{"formula": "monoclinic Tl2Cu3Br8", "sg": "C2/m, monoclinic", "xc": "r2SCAN+U+rVV10", "N(EF) including spin-orbit coupling [per eV per atom]": 0.34}
{"formula": "Sr2Pt2In3Sn", "sg": "Cm", "xc": "DFT-r2SCAN", "N(EF) including spin-orbit coupling [per eV per atom]": 0.39}
{"formula": "Zr3Rh2Au", "sg": "P4/mmm", "xc": "DFT-r2SCAN", "N(EF) including spin-orbit coupling [per eV per atom]": 0.88}
{"formula": "tetragonal CoPt9Ga2", "sg": "P4/mmm, tetragonal", "xc": "DFT-r2SCAN", "N(EF) including spin-orbit coupling [per eV per atom]": 0.70}